With r²SCAN+rVV10, we obtain for La$_{6}$PtSe$_{5}$ (lanthanum platinum selenide) in C2/m, monoclinic a bandwidth of hyperbolic dispersion of 0.00 eV and an average interband ε₂ between 800 and 2500 nm of 29.
With DFT-r2SCAN, we obtain for CsIrWO$_{6}$ (cesium iridium tungsten oxide) in Imma, orthorhombic a n(Cs 5p) per atom summed over filled states of 6.0, an E$_{F}$-referenced center of mass of the occupied Cs 5p partial DOS of -7.51 eV, a n(Ir 5d) per atom summed over filled states of 6.3, an E$_{F}$-referenced center of mass of the occupied Ir 5d partial DOS of -4.58 eV, a n(W 5d) per atom summed over filled states of 3.1 and an E$_{F}$-referenced center of mass of the occupied W 5d partial DOS of -5.69 eV.
Calculations on Tl$_{2}$PuO$_{2}$F$_{4}$ in C2/m, monoclinic with r²SCAN+U yield a n(Tl 6s) per atom summed over filled states of 1.8, a centre of gravity of the occupied Tl 6s states with respect to the top of the valence band of -1.80 eV, a n(Tl 6p) per atom summed over filled states of 0.4, a centre of gravity of the occupied Tl 6p states with respect to the top of the valence band of -2.96 eV, a n(Pu 6d) per atom summed over filled states of 1.5 and a centre of gravity of the occupied Pu 6d states with respect to the top of the valence band of -3.62 eV.
Calculations on Sr$_{2}$InGeSe$_{5}$ in Cmc2$_{1}$, orthorhombic with r²SCAN+rVV10 yield a density of states at the Fermi energy of 0.073 per eV per atom.
Calculations on K2NiPt3O6 in R-3m with DFT-HSE06 yield a calculated bandgap E$_{g}$ for a single spin orientation of 3.74 eV.
With r²SCAN+rVV10, we obtain for InIBr4 in C2/c an effective electron mass at 8° to the a direction of 1.2 mₑ, an electron mass parallel to the b-axis of 4.6 mₑ and a m$_{e}$* at 8° from the ab-plane normal of 4.6 mₑ.
With r²SCAN+rVV10, we obtain for Cs$_{4}$La$_{3}$CeTe$_{8}$ (cesium lanthanum cerium telluride) in R-3m, rhombohedral a n(Cs 5p) per atom summed over filled states of 6.0, a centre of gravity of the occupied Cs 5p states with respect to the top of the valence band of -9.02 eV, a n(La 5d) per atom summed over filled states of 1.8, a n(La 4f) per atom summed over filled states of 0.2, a centre of gravity of the occupied La 4f states with respect to the top of the valence band of -1.42 eV and a n(Ce 5d) per atom summed over filled states of 1.7.
With DFT-r2SCAN, we obtain for intermetallic LiPmPtSn in F-43m, cubic an average QTAIM charge of Li of 0.85 e, an average QTAIM charge of Pm of 1.40 e, an average QTAIM charge of Pt of -1.75 e and an average QTAIM charge of Sn of -0.49 e.
Calculations on SrMg$_{6}$Si$_{2}$ (strontium magnesium silicide) in P4/mmm, tetragonal with DFT-r2SCAN yield a σ$_{abs}$/V for a small spherical nanoparticle in water at λ = 400–700 nm of 13 μm²/μm³ and a σ$_{abs}$/V for a small spherical nanoparticle in water at λ = 700–1350 nm of 4.9 μm²/μm³.
Calculations on Cu$_{2}$FeV$_{3}$(PO$_{4}$)$_{6}$ in P1, triclinic with r²SCAN+U yield a n(P 3p) per atom summed over filled states of 1.0, an E$_{F}$-referenced center of mass of the occupied P 3p partial DOS of -7.02 eV, a n(O 2p) per atom summed over filled states of 5.0 and an E$_{F}$-referenced center of mass of the occupied O 2p partial DOS of -4.83 eV.
With DFT-r2SCAN, we obtain for intermetallic La$_{3}$Rh$_{2}$ in R-3c, rhombohedral a density of states at the Fermi energy of 0.52 per eV per atom.
Calculations on InS (indium sulfide) in R-3m, rhombohedral with r²SCAN+rVV10 yield an energy spacing of the two uppermost valence bands of 1.34 eV.
With DFT-r2SCAN, we obtain for Sc6GaP2Se3 in C2/m a partial DOS of Sc 3d states at E$_{F}$ per eV and Sc atom of 0.47, a partial DOS of Ga 4s states at E$_{F}$ per eV and Ga atom of 0.003, a partial DOS of Ga 4p states at E$_{F}$ per eV and Ga atom of 0.34, a partial DOS of P 3p states at E$_{F}$ per eV and P atom of 0.047 and a partial DOS of Se 4p states at E$_{F}$ per eV and Se atom of 0.057.
Calculations on CaY3Zn4 in P4/mmm with DFT-r2SCAN yield an enthalpy of formation of -0.35 eV per atom.
Calculations on YCrMnSi$_{2}$ (yttrium chromium manganese silicide) in I-4m2, tetragonal with DFT-r2SCAN yield a V$_{zz}$(Mn) of 2.60 ×10²¹ V/m², a η$_{Q}$(Mn) of 0.00, an unsigned quadrupole coupling constant (QCC) of Mn of 20.7 MHz, a highest NQR transition frequency for Mn of 6.22 MHz, a V$_{zz}$(Si) of 2.12 ×10²¹ V/m² and a η$_{Q}$(Si) of 0.44.
Calculations on intermetallic BaAuZn$_{3}$ in I4mm, tetragonal with DFT-r2SCAN yield a reflectivity at 450 nm of 62 %, a reflectivity at 550 nm of 67 %, a reflectivity at 633 nm of 66 % and a reflectivity at 650 nm of 65 %.